Computed values

clean ruthenium (0001) surface, ordered monolayer of the thiol C2H6S (R-SH → RS* + ½ H2, R = ethyl) by r²SCAN+rVV10 on rev-vdW-DF2 geometries (remark: not checked against measurements; a small difference, which magnifies errors) → reaction energy per added molecule (on going from 3.97 to 4.54 per nm², negative if favourable) -2.6 eV, reaction energy per added molecule (on going from 4.54 to 5.29 per nm², negative if favourable) -2.0 eV
clean copper (111) surface, ordered monolayer of the thiol C12H23F3S (R-SH → RS* + ½ H2, R = 12,12,12-trifluorododecyl) by rev-vdW-DF2 (remark: not checked against measurements; without the metal adatoms that real thiolates bind; a small difference, which magnifies errors) → reaction energy per added molecule (on going from 3.04 to 3.64 per nm², negative if favourable) -1.9 eV, reaction energy per added molecule (on going from 3.64 to 4.55 per nm², negative if favourable) -2.1 eV
amorphous SiO2 with a methylated surface, used as a model of SiOCH, having 2.8 Si-CH3 and 1.4 OH per square nanometer, inhibitor layer of 1,2,4-triazole (bound by triazole + OH* → C2H2N3* + H2O), in-plane cell area 1.45 nm² by rev-vdW-DF2//r²SCAN+rVV10 (remark: r2SCAN+rVV10 missed its lab check on layers' densities and losses; another form might fill its gaps; one patch of a glass that a learned potential made; the slab may have a lower form; this layer may not form) → reaction energy per added molecule (from 0 to 0.7 per nm²) 0.34 eV, reaction energy per added molecule (from 0.7 to 1.4 per nm²) 1.57 eV
adsorbate-free anatase TiO2(101), ordered monolayer of the thiol C11H22S (R-SH → RS* + H*, R = undec-10-enyl, H* on a surface anion) by rev-vdW-DF2 (remark: not checked against measurements; a small difference, which magnifies errors; at one density or more, protons moved, so the layer isn't quite the equation's product) → reaction energy per added molecule (on going from 2.58 to 3.45 per nm², negative if favourable) -1.4 eV, reaction energy per added molecule (on going from 3.45 to 5.17 per nm², negative if favourable) -1.4 eV
bare W(110), inhibitor layer of methanesulfonic acid (bound by MeSO3H → CH3SO3* + ½ H2), 1.48 nm² cell by r²SCAN+rVV10 (remark: this method missed its lab check on layers' densities and losses) → reaction energy per added molecule (from 4 to 4.7 per nm²) -2.41 eV, reaction energy per added molecule (from 4.7 to 5.4 per nm²) -1.95 eV, reaction energy per added molecule (from 5.4 to 6.1 per nm²) -0.71 eV, reaction energy per added molecule (from 6.1 to 6.7 per nm²) 1.38 eV
amorphous HfO2 surface with an OH density of 6.7 nm⁻², inhibitor layer of 1-hexyne (bound by BuCCH + OH* → C6H9* + H2O), in-plane cell area 1.19 nm² by optB88-vdW//r²SCAN+rVV10 (remark: r2SCAN+rVV10 missed its lab check on layers' densities and losses; one patch of a glass that a learned potential made; the full layer is unfavourable at 200 °C and 100 Pa) → reaction energy per added molecule (from 4.2 to 5 per nm²) 0.63 eV, reaction energy per added molecule (from 5 to 5.9 per nm²) 0.94 eV
amorphous Al2O3 surface with an OH density of 7.2 nm⁻², inhibitor layer of phenol (bound by phenol + OH* → C6H5O* + H2O), in-plane cell area 1.11 nm² by r²SCAN+rVV10 (remark: this method missed its lab check on layers' densities and losses; one patch of a glass that a learned potential made; the slab has a lower form) → reaction energy per added molecule (from 0 to 0.9 per nm²) -0.56 eV, reaction energy per added molecule (from 0.9 to 1.8 per nm²) -0.45 eV, reaction energy per added molecule (from 1.8 to 2.7 per nm²) -0.29 eV, reaction energy per added molecule (from 2.7 to 3.6 per nm²) -0.28 eV, reaction energy per added molecule (from 3.6 to 4.5 per nm²) 0.41 eV
clean molybdenum (110) surface, ordered monolayer of the phosphonic acid C2H7O3P (R-PO(OH)2 → RPO3H* + ½ H2, R = ethyl) by BEEF-vdW on rev-vdW-DF2 geometries (remark: not checked against measurements; a small difference, which magnifies errors) → reaction energy per added molecule (on going from 3.58 to 4.09 per nm², negative if favourable) -2.3 eV, reaction energy per added molecule (on going from 4.09 to 4.77 per nm², negative if favourable) -2.8 eV